Computed values

[transition-state theory on rev-vdW-DF2] single W atom adsorbed on the bare Ta-terminated θ-TaN(0001) surface (remark: the same calculation in r2SCAN+rVV10 missed its lab check on barriers): single-path hopping rate in the most favourable direction at 25 °C = 4.3e+06 s⁻¹, single-path hopping rate in the most favourable direction at 100 °C = 5.8e+07 s⁻¹, single-path hopping rate in the most favourable direction at 250 °C = 1.1e+09 s⁻¹, single-path hopping rate in the most favourable direction at 400 °C = 5.9e+09 s⁻¹
[transition-state theory on r2SCAN+rVV10] single Cu adatom on one pseudomorphic layer of Pt grown on Ru(0001) (remark: not checked against measurements; the added element's arrangement is assumed; only a scale, as the barrier is under 3 kT): single-path hopping rate in the most favourable direction at 400 °C = 1.9e+11 s⁻¹
[transition-state theory on PBEsol with r2SCAN+rVV10's prefactor] single aluminum adatom on aluminum (111) with germanium on a quarter of the top-layer lattice sites (remark: not checked against measurements; the added element's arrangement is assumed): single-path hopping rate in the most favourable direction at 25 °C = 1.2e+11 s⁻¹
[transition-state theory on PBEsol with r2SCAN+rVV10's prefactor] a single Mo adatom on Mo(110) with Pd in a quarter of its top layer (remark: not checked against measurements; the added element's arrangement is assumed): single-path hopping rate in the most favourable direction at 25 °C = 1.9e-08 s⁻¹, single-path hopping rate in the most favourable direction at 100 °C = 0.00023 s⁻¹, single-path hopping rate in the most favourable direction at 250 °C = 9.9 s⁻¹, single-path hopping rate in the most favourable direction at 400 °C = 3700 s⁻¹